Calculated properties

compound & symmetry & theory & result & experiment \\
\hline
iron chromium telluride FeCr$_2$Te$_4$ & Fd$\bar{3}$m, no. 227 & DFT-r2SCAN & energy of formation -0.31 eV/atom & - \\
tin lead silicide SnPbSi$_6$ & R3m, no. 160 & DFT-PBE & shear modulus (Hill average) 41.24 GPa; Young's modulus (Hill average) 102.2 GPa; elastic constant C11 127.9 GPa; elastic constant C12 40.41 GPa; elastic constant C13 31.23 GPa; elastic constant C33 127.3 GPa & - \\
strontium titanate & P4mm, no. 99 & DFT-PBEsol & density 5.156 g/cm³; mean distance to the nearest neighbour 2.072 Å; lattice constant a 3.890 Å; lattice constant c 3.906 Å; shortest distance from Ti to another atom 1.880 Å & SrTiO3 (cubic perovskite, Pm-3m): density = 5.116 g/cm³ (X-ray density) \\
calcium cyanamide & R$\bar{3}$m, no. 166 & GW (G0W0@PBE) & calculated band gap 5.41 eV & - \\